First-principles data

Compound	Space group	Functional	Remark	Computed band gap [eV]
hexagonal Ce₄OS₆	P6₃mc	r2SCAN	-	0.00
triclinic C₁₈H₂₆N₂O₁₀P₂	P1̄	r2SCAN+rVV10	-	3.45
NbMoPd6	Pmm2	r2SCAN	-	0.00
C7H11NNiO8	P-1	HSE06	-	3.81
orthorhombic CsLiPuTe₃	Cmcm	r2SCAN+rVV10	-	0.22
triclinic C₁₄H₁₀N₄O₄	P1̄	HSE06	-	4.13
triclinic HoTe₂O₅Cl	P1̄	HSE06	4f levels left out	4.00
cubic Ra₂LuAsO₆	Fm3̄m	HSE06	-	4.49